YPdIn2 (space group Cmcm) / r²SCAN / hyperbolic window width ΔE 0.00 eV / chroma C* 2 / L* value 77 / CIE a* 2 / b* color value (+ yellow, − blue) 1 / minimum ħω_p over polarizations 3.26 eV
Ga$_2$Mg$_2$N (space group P$\bar{3}$m1) / r2SCAN+rVV10 / volume per atom 15.6 A^3/atom
KBaAs (space group F-43m), gap: HSE06, wavelength: 589, thickness: 500 / r2SCAN+rVV10 / calculated Kane energy parameter of the lowest vertical band-to-band transition 0.04 eV
K$_2$NiSe$_2$ (space group Immm) / r2SCAN+rVV10 (remark: without LO-TO splitting) / highest phonon wavenumber at q = 0 (without LO–TO splitting) 280 cm⁻¹
LaPdSn (space group P-62m) / isotropic Eliashberg theory in PBEsol / superconducting critical temperature T$_c$ from the isotropic Eliashberg equations 0.0 K
IrSi3P3 (space group Cm) / an optimally tuned hybrid (PBE-based, with a spin-orbit correction) / calculated energy difference ΔE$_g$ between the smallest direct and fundamental band gaps using the optimally tuned (OT) hybrid 0.57 eV
Ge5Sb2Se8 (space group Cm) / r2SCAN+rVV10, an upper bound / potential well depth ΔE of the polar state 8.6 meV/atom / polarisation reversal barrier 8.6 meV/atom
Ge$_3$Th$_4$ (space group Pm$\bar{3}$m) / r²SCAN / D$_{calc}$ 8.82 g/cc / decomposition energy ΔE$_d$ (compound minus competing phases) 190 meV/atom / crystal binding energy relative to isolated atoms 5.66 eV atom⁻¹ / N(E$_F$) 0.55 per eV per atom
Bi$_4$O$_7$ (space group P$\bar{1}$), gap: HSE06, wavelength: 589, thickness: 500 / an independent-particle absorption spectrum (r2SCAN+rVV10, shifted to HSE06's gap) / calculated optical absorption edge minus bandgap 0.25 eV / optical constant n at 589 nm 2.60 / birefringence at 589 nm 0.105
BiNb$_2$O$_8$Sm (space group C2) / r²SCAN / electronic part of the relative permittivity (ε$_{el}$) 5.26 / frequency of the lowest-lying optical mode 83 cm⁻¹ / top of the phonon spectrum at Γ with the LO–TO correction applied 818 cm⁻¹ / negative-permittivity bandwidth in the 770–1250 cm⁻¹ range 0 cm⁻¹
CdI$_3$ (space group Pmmn) / r2SCAN+D4, for the best-conducting or the mean polarisation / first plasmon energy E$_p$ (best-conducting or mean polarisation) 2.17 eV
elpasolite K₂NaScF₆ (space group #225) / r2SCAN+rVV10 / E$_f$ -3.61 eV atom⁻¹
antiperovskite Co$_3$NZn / r²SCAN / root-mean-square Fermi speed ⟨v_F²⟩^(1/2) 3.18 10⁵ m/s / majority-minus-minority spin difference in the squared Drude plasma frequency Δ(ω_p²) 4.2 eV²
CsNb$_2$Te$_4$ (space group Pmm2) / r²SCAN / width of the transparency window above the lowest plasmon 0.70 eV / hyperbolic window width ΔE 0.20 eV / chroma C* 7 / L* value 64 / CIE a* -4 / b* color value (+ yellow, − blue) 5
Ac3RuIr2Sn3 (space group P-62m) / r²SCAN / D$_{calc}$ 11.40 g/cc / decomposition energy ΔE$_d$ (compound minus competing phases) 21 meV/atom / crystal binding energy relative to isolated atoms 5.21 eV atom⁻¹ / N(E$_F$) 0.63 per eV per atom
CLa$_5$Pb$_3$ (space group P6$_3$/mcm) / r²SCAN / net spin moment 0.13 μB/atom
RbScO2 (space group R-3m) / HSE / calculated E$_g$ (direct) 5.32 eV / D$_{calc}$ 4.61 g/cc / decomposition energy ΔE$_d$ (compound minus competing phases) 17 meV/atom
TlPb6S7 (space group R-3) / r²SCAN / net spin moment 0.00 μB/atom
Be$_2$Hf (space group P6/mmm) / r2SCAN+rVV10 / net spin moment 0.00 μB/atom
YCu2Si2 (space group I4/mmm) / r²SCAN / phonon-limited resistivity at room temperature along the most conductive direction (r2SCAN) 9.26 micro-ohm cm / resistivity anisotropy ρ$_{max}$/ρ$_{min}$ (r2SCAN) 1.07 / phonon-limited electrical resistivity at 77 K from the Ziman formula 1.22 micro-ohm cm / temperature coefficient of resistivity (TCR) due to electron-phonon scattering at room temperature, calculated with r2SCAN 0.388 % per K / τ$_{Drude}$ (300 K, r2SCAN) 19.4 fs / r2SCAN plasma frequency 5.10 eV
NbO$_{10}$P$_2$V (space group P4/n) / DD-r2SCANH with spin-orbit coupling / offset of the lowest direct gap above the band gap computed with DD-r²SCANH 0.00 eV
Hf$_2$Se$_4$Sr (space group P2/m) / r2SCAN+rVV10 / width of the transparency window above the lowest plasmon 0.13 eV / hyperbolic window width ΔE 0.98 eV / chroma C* 15 / L* value 54 / CIE a* -3 / b* color value (+ yellow, − blue) -15
Ag$_7$Mg (space group I4/mmm) / r²SCAN / D$_{calc}$ 9.32 g/cc / decomposition energy ΔE$_d$ (compound minus competing phases) 1 meV/atom / crystal binding energy relative to isolated atoms 2.79 eV atom⁻¹ / N(E$_F$) 0.27 per eV per atom
O$_6$WZn$_3$ (space group R$\bar{3}$) / HSE / E$_f$ -1.69 eV atom⁻¹